Computed values

| Compound | Symmetry | System | Theory | DOS within ~0.4 eV of EF [states/eV per atom] |
|---|---|---|---|---|
| Sc2NiRuGa2 | Pmma | 2 + 2 superlattice | HSE06 | 0.505 |
| ZrNiAuAl | No. 164 | - | r²SCAN | 0.454 |